Simulation summary

r2SCAN+SOC predicts that YIrGe (Pnma) has a DOS within ~0.4 eV of EF of 0.369 states/eV per atom.
r²SCAN gives a neutral Y-on-Bi antisite in YBiO2F2 (P-4m2) (24-atom cell) a calculated max. energy gap near EF of 3.339 eV and a calculated E_LUMO − E_HOMO of 3.339 eV.
LDA predicts that In substituting for Al in BiRu2AlO6 (R3) (1 in 4) has a DOS within ~0.4 eV of EF of 0.630 states/eV per atom, a near-EF spin polarization of -24.63 %, a net magnetic moment of the simulation cell (spin only) of 6.262 μ_B and a largest on-site spin moment of 0.649 μ_B.
r²SCAN predicts that CeCuOTe (P4/nmm) has a calculated band-gap energy of 0.00 eV.
HISS predicts that NaCuZrTe₃ (Pnma) has a calculated band-gap energy of 0.92 eV.
GGA-PBEsol gives the (100) surface of CaTiN2 (Pmmn) (5.4 Å film) a calculated band-gap energy of 1.52 eV.
Stillinger-Weber (force field) gives Zn3CdSTe3 (R3m) a polycrystalline shear wave velocity of 2.165 km s⁻¹ and a θD^el of 239.4 K.
r2SCAN+SOC predicts that a (112̄0)-oriented surface of MgGa (P6̄m2) (thickness t = 4.7 Å) has a work function φ of 3.93 eV.
PBEsol+D3 predicts that a two-dimensional structure of GeP (R3m) (3-layer stack) (remark: doubtful) has an electron affinity χ of 4.66 eV.
HSE gives Y2CoMnO6 (P21/c) a largest on-site spin moment of 2.868 μ_B.
GGA-PBEsol predicts that a W dopant on a Ta site in Ta₂Nb₄Si₅ (C2/c) (1 out of 8) has a ΔE_sub of 0.53 eV.
r²SCAN gives a Cl dopant on a C site in rhombohedral Ni₃C (1 out of 8) (remark: doubtful: the average over energy may be far from the value at the Fermi level itself, and can even change the other way) a DOS within ~0.4 eV of EF of 0.595 states/eV per atom.
HSE predicts that Rb2ZnTe2 (Ibam) has a calculated max. energy gap near EF of 2.859 eV and a calculated E_LUMO − E_HOMO of 2.859 eV.
r2SCAN+rVV10 predicts that a (110)-oriented surface of TaNbMoMn (P4mm) (thickness t = 8.8 Å) (remark: doubtful: the cells may be in different spin or electronic states, so their differences needn't come from the stated change) has a surface energy σ of 3.12 J/m².
r²SCAN gives a Ni dopant on a vanadium site in MgV₂O₄ (I4₁/amd) (1 out of 8) (remark: doubtful: the smearing may have much effect on the result) a net magnetic moment of the simulation cell (spin only) of 0.494 μ_B.
PET-OMat-S (machine-learned potential) gives a neutral Se monovacancy (site 2 of 2) in Sc₄GeTeSe₂ (P2/m) (relative to the pure elements, supercell of 32 atoms) a formation energy of 3.95 eV.
r²SCAN predicts that neutral O in an interstitial position in Sr₂HfTe₄ (Pbam) (cell size N_atoms = 28) has a maximum host-atom displacement of 0.826 angstrom.
r²SCAN gives a Bi dopant on a Ge site (site 6 of 6) in SnSi₆CGe₆ (Cm) (1 out of 18) a DOS within ~0.4 eV of EF of 0.073 states/eV per atom.
optB88-vdW gives a (110)-oriented surface of HfAuCuIn (F4̄3m) (thickness t = 6.9 Å) (remark: doubtful: it includes the strain energy of another functional's geometry) a surface energy σ of 1.31 J/m².
TASK gives ordered USi₀.₅Ge₀.₅O₄ (C2) a net magnetic moment of the simulation cell (spin only) of 8 μ_B and a largest on-site spin moment of 2.034 μ_B.
r²SCAN gives an O dopant on a B site in Ru₇B₃ (P6₃mc) (1 out of 12) a ΔE_sub of 1.34 eV.
GGA-PBEsol gives a (110)-oriented surface of Rh₅Pt (P4/mmm) (thickness t = 5.7 Å) a surface energy σ of 2.63 J/m².
vdW-DF3-opt1 gives a neutral In vacancy in SrInGeH (P3m1) (36-atom cell, from the pure elements) (remark: doubtful: it includes the strain energy of another functional's geometry) a formation energy of 2.09 eV.
EAM (force field) predicts that Ni₃Cu₂Al₅ (Cmmm) (remark: doubtful: it relaxed to a cell whose proportions differ from the given one's by over 8%) has a volume of 14.0 Å3/atom.